When AsClTe [P3m1, no. 156] is calculated with LDA, the electron effective mass m* is 0.17 m0.
When Ca2ClP [R-3m, no. 166] is calculated with GLLB-SC, the electron effective mass m* is 0.50 m0.
We ran BEEF-vdW on ordered LaTa0.5Nb0.5Se4 [C2, no. 5] (remark: doubtful: the gap is so narrow that the bands may be inverted) and found that its electron effective mass m* is 0.46 m0.
When ordered Zn0.6Hg0.4Te [R3m, no. 160] is calculated with LDA (remark: doubtful: the gap is so narrow that the bands may be inverted), the electron effective mass m* is 0.03 m0.
When BGa2P3 [I-4m2, no. 119] (on the lattice of Al2BP3) is calculated with mBJ, the electron effective mass m* is 0.42 m0.
We ran r2SCAN on AlNaS2 [P-3m1, no. 164] and found that its electron effective mass m* is 0.49 m0.
When MgO4SiZn [Cmc21, no. 36] is calculated with r²SCAN+D4, the electron effective mass m* is 0.35 m0.
When ordered InP0.2As0.8 [Imm2, no. 44] is calculated with HISS+SOC, the electron effective mass m* is 0.05 m0.
We ran LDA on CsIn4I5 [I4/m] and found that its electron effective mass m* is 0.40 m0.
We ran r2SCAN on Ag2BeGeS4 [I-42m, no. 121] and found that its electron effective mass m* is 0.24 m0.
We ran r2SCAN on Al5P3Se3 [Pmm2, no. 25] and found that its electron effective mass m* is 0.38 m0.
When GaAl2NP2 [Cm] is calculated with revTPSS, the electron effective mass m* is 0.35 m0.
We ran PBEsol on CsRbTe [P42/mmc, no. 131] and found that its electron effective mass m* is 0.31 m0.
When CdNaS4SnTl [I-4, no. 82] is calculated with PBEsol, the electron effective mass m* is 0.52 m0.
We ran r2SCAN on ordered InAl0.5Ga0.5O3 [Cm, no. 8] and found that its electron effective mass m* is 0.28 m0.
When AlH6KLiNa [F-43m, no. 216] is calculated with LDA, the electron effective mass m* is 0.50 m0.